According to the mean of r²SCAN and BEEF-vdW, oxygen on Fe_ML/W(110) has an energy of adsorption of oxygen at 1/4 ML surface coverage of -3.60 eV, a wavenumber of the perpendicular mode of adsorbed O at 1/4 ML of 455 cm-1 and an energy change on swapping the surface and subsurface layers under oxygen of 0.17 eV atom⁻¹.